1. Y2CI2 (space group P-3m1, No. 164), atomically thin sheet, 2 layers: optB88-vdW conduction-band effective mass 0.32 m0
2. Fe2Ge3 (space group P-4c2, No. 116), neutral germanium vacancy (V_Ge) (4-fold site), 40-atom cell: r2SCAN+rVV10 (remark: doubtful) net spin magnetization integrated over the cell 4 μB, highest spin moment of any atom 2.201 μB